DFT results

crystal, symmetry, system, functional, remark, result
Ti2ZrGeO8, #8, at 2.5 GPa, HSEsol, -, calculated band gap 4.04 eV
Zr2IrNi3Si4, P-4m2, +1% biaxial strain in the (001) plane, PET-OMat-S (machine-learned potential), -, "energy relative to the unstrained cell 1.617 meV/atom; mean in-plane stress, positive in tension 1.819 GPa"
TaAg3SSe3, #160, -, PET-OMat-S (machine-learned potential), -, volume 30.2 Å³/atom
SnCdTlKTe4, #23, -, LDA, -, electron effective mass 0.28 m_e
Ag3ZnCd6Sr, #38, at 2 GPa, r²SCAN, -, lattice constant a 4.518 Å; lattice constant b 7.858 Å; lattice constant c 13.25 Å; density 8.129 g/cm³; mean distance to the nearest neighbour 2.793 Å; shortest distance from Cd to its first shell of neighbours 2.701 Å
HgZn3MnZr, #160, +0.8% uniaxial strain along [0001], MVS, -, density of states within about 0.2 eV of the Fermi level 0.550 states/eV per atom; spin polarisation near the Fermi level -19.59 %; largest spin moment on one atom 3.733 μB
VGaMn3Se8, #160, -0.5% biaxial strain in the (0001) plane, MACE-MPA-0 (machine-learned potential), -, "energy relative to the unstrained cell 0.301 meV/atom; mean in-plane stress, positive in tension -0.453 GPa"
CCl3F3Si, C2/m, -, rVV10, -, electron effective mass 1.98 m_e
Mo2VPd2Se10, #164, -, rVV10, -, density 6.414 g/cm³; mean distance to the nearest neighbour 2.569 Å; lattice constant a 3.570 Å; lattice constant c 29.21 Å; mean distance from the Pd site to its 6 nearest neighbours 2.535 Å
Al4Ga2P3Sb3, #25, -, HSE06, -, volume 24.5 Å³/atom
Pb3HgSe2Te2, #65, +2.4% biaxial strain in the (010) plane, r²SCAN, doubtful, energy relative to the unstrained cell 13.16 meV/atom
C5FeO5, C2/c, at 3 GPa, M06-SX, -, calculated band gap 5.10 eV
AgNb3, #129, -, PBEsol, -, bulk modulus 170 GPa
Ga3NiY4, #44, on the lattice of Y4PtGa3, PBEsol, -, calculated band gap 0.00 eV
Co6GaAl5, Cmmm, -0.5% biaxial strain in the (001) plane, HSE06, -, "density of states within about 0.4 eV of the Fermi level 0.259 states/eV per atom; energy relative to the unstrained cell 0.741 meV/atom; mean in-plane stress, positive in tension -2.134 GPa"
Zn5MgSiO8, #71, -, TM, doubtful: it includes the strain energy of another functional's geometry, formation energy -1.87 eV/atom